Simulation summary

Formula & Space group & System & Functional & (ρ₀λ)_a, constant mean free path [×10⁻¹⁶ Ω m²] & Product of bulk resistivity and electron mean free path for current along b, with constant mean free path [×10⁻¹⁶ Ω m²] & ρλ along the c axis at constant λ [×10⁻¹⁶ Ω m²] & Resistivity × mean free path (constant MFP, based on direction-averaged conductivity) [×10⁻¹⁶ Ω m²] \\
\hline
TiNiSi-type LaPtSn & Pnma & r2SCAN structure, axes b < a < c & hybrid DFT (HSE06) & 33.1 & 12.9 & 30.0 & 21.3 \\